We ran a model fitted to full electron-phonon transport (PBEsol, on bands fitted to HSE06's, with spin-orbit coupling) on AuO2Sr [C2/m, #12] (remark: not converged) and found that its best power factor with electrons, as a mean over directions, by a model fitted to full matrix elements is 4.8 μW/(cm K²). When Al2O7Si2 [C2/c, #15] is calculated with r2SCAN meta-GGA, the formation energy is -3.15 eV/atom. Experimentally, Al2O7Si2 (phase not stated) has a formation enthalpy of -767.5 kcal/mol (298 K). We ran r2SCAN meta-GGA on the (102) surface of HgBeSi2N4 [I-4] and found that its surface energy is 1.71 J/m2. We ran GGA-PBEsol on the AsCZr2(10-12) surface [P63/mmc, #194] and found that its work function is 3.34 eV.